Simulation summary

tetragonal Bi1 Cu2 In2 Sb1 (No. 115) | sX-LDA | calculated electronic band gap 0.0 eV
tetragonal Ca1 Mo2 O8 Pb1 (No. 82) | PBEsol | calculated smallest valence-to-conduction band gap at the same k-point 2.868 eV